Computed values

4H-silicon carbide, C-site S neighboring a Si monovacancy, 4H polytype, charge 0, spin 1, on the hexagonal site of C and the hexagonal site of Si, about Cs symmetry, nucleus: Si with 4 C at 1.83 to 1.90 Å, 1.83 Å from the atom with the most spin, mean of 2 alike | DFT-HSE06 (remark: the isotropic part lacks core polarization) | ²⁹Si HFC A<sub>xx</sub> (principal value of smallest magnitude): 13.1 MHz | intermediate-magnitude principal value of the ²⁹Si hyperfine tensor: 13.4 MHz | silicon-29 hyperfine interaction along the principal axis of strongest coupling: 13.6 MHz
zinc blende Si<sub>0.5</sub>Ge<sub>0.5</sub>, Si-site Ni, an ordered alloy, charge -1, spin 1/2, about Cs symmetry, nucleus: Si with 4 Ge at 2.39 to 2.41 Å, 3.94 Å from the atom with the most spin, mean of 2 alike | DFT-HSE06 (remark: not the lowest state that a search found; not HSE06's ground state; the isotropic part lacks core polarization) | ²⁹Si HFC A<sub>xx</sub> (principal value of smallest magnitude): -24.0 MHz | intermediate-magnitude principal value of the ²⁹Si hyperfine tensor: -25.3 MHz | silicon-29 hyperfine interaction along the principal axis of strongest coupling: -33.7 MHz
silicon, substitutional Au neighboring substitutional Se, charge +2, spin 1/2, about Cs symmetry, nucleus: Si with 4 Si at 2.35 to 2.36 Å, 3.76 Å from the atom with the most spin, mean of 2 alike | DFT-HSE06 (remark: the isotropic part lacks core polarization) | ²⁹Si HFC A<sub>xx</sub> (principal value of smallest magnitude): -11.2 MHz | intermediate-magnitude principal value of the ²⁹Si hyperfine tensor: -11.8 MHz | silicon-29 hyperfine interaction along the principal axis of strongest coupling: -26.0 MHz